Computed values

Al15Ti4Sc in #87; the RPA on the bulk modulus (on r2SCAN's orbitals); bulk modulus by the RPA: 97 GPa
CrNiC in P21/m; r²SCAN; energy of formation: 0.09 eV/atom
BaZn2MoN4 in P3121; r²SCAN; density: 6.07 g/cm³; cohesive energy: 4.31 eV/atom
Fe2GeO5 in Pmc21, (100) surface; r²SCAN; surface energy: 0.91 J/m2
CdNa4O3 in #119; derived from G₀W₀@HSE06; widening of HSE06's gap by G0W0: 1.14 eV
Sn3Cu2SiN4 in #4; r2SCAN+rVV10; volume: 18.1 Å³/atom
AlCo2Ge in #187; r²SCAN; shear modulus: 94 GPa; Young's modulus: 235 GPa
Pt4Ge5 in #11; r²SCAN; density: 12.30 g/cm³; energy above competing phases: 6 meV/atom; cohesive energy: 5.11 eV/atom; states at Fermi level: 0.25 per eV per atom